Simulation summary

Calculations on sulfur on the chlorine site (S$_{\mathrm{Cl}}$) in monoclinic Hg$_{2}$P$_{3}$Cl (C2/c) with r²SCAN with HSE06 band edges yield a (+1/−1) CTL above the VBM of 0.69 eV and a (+1/−1) CTL below the CBM of 1.06 eV.

With DD-RSH-CAM, we obtain for zirconium on the lanthanum site (Zr$_{\mathrm{La}}$) in orthorhombic perovskite LaYO$_{3}$ a (+1/−1) CTL above the VBM of 5.73 eV, a (+1/−1) CTL below the CBM of 1.90 eV, a (−1/−2) CTL above the VBM of 6.03 eV, a (−1/−2) CTL below the CBM of 1.61 eV, a (−2/−3) CTL above the VBM of 6.35 eV and a (−2/−3) CTL below the CBM of 1.29 eV.

With r²SCAN with HSE06 band edges, we obtain for a native carbon interstitial (C$_{\mathrm{i}}$) in T2-MgAl$_{2}$C$_{2}$ a (+2/+1) CTL above the VBM of 0.71 eV, a (+2/+1) CTL below the CBM of 1.79 eV, a (+1/0) CTL above the VBM of 1.05 eV, a (+1/0) CTL below the CBM of 1.44 eV, a (0/−1) CTL above the VBM of 1.58 eV and a (0/−1) CTL below the CBM of 0.92 eV.

Calculations on O vacancy in tetragonal SrHfO3 (I4/mcm) (site 4a at 0 0 0.25) with hybrid DFT (HSE06) (remark: further charges may be stable; The perfect crystal gains by a distortion that a defect or a carrier set off in another calculation, so it is probably unstable at 0 K, and these numbers are for the undistorted form) yield a (+2/+1) CTL above the VBM of 3.53 eV, a (+2/+1) CTL below the CBM of 2.19 eV, a (+1/0) CTL above the VBM of 4.24 eV and a (+1/0) CTL below the CBM of 1.49 eV.

With PBE0, we obtain for the sulfur-strontium pair (S$_{\mathrm{O}}$–Sr$_{\mathrm{Hf}}$) in monoclinic HfO$_{2}$ (P2$_{1}$/c) a (+2/0) CTL above the VBM of 2.47 eV and a (0/−2) CTL above the VBM of 3.00 eV.

Calculations on antisite fluorine on the oxygen sublattice (F$_{\mathrm{O}}$) in orthorhombic Sc(TeO$_{3}$)F (Pnna) (8e site (0.06, 0.55, 0.59)) with r²SCAN with HSE06 band edges yield a (+1/0) CTL above the VBM of 3.11 eV, a (+1/0) CTL below the CBM of 1.48 eV, a (0/−1) CTL above the VBM of 3.26 eV and a (0/−1) CTL below the CBM of 1.34 eV.

With DD-RSH-CAM, we obtain for gallium on the titanium site (Ga$_{\mathrm{Ti}}$) in monoclinic RbTi$_{2}$Br$_{9}$ (P2/c) a (0/−1) CTL above the VBM of 1.57 eV and a (0/−1) CTL below the CBM of 2.33 eV.

Calculations on magnesium on the sodium site (Mg$_{\mathrm{Na}}$) in triclinic NaCa$_{2}$Si$_{3}$O$_{8}$(OH) (P-1) with hybrid DFT (HSE06) yield a (+1/−1) CTL above the VBM of 6.13 eV and a (+1/−1) CTL below the CBM of 0.63 eV.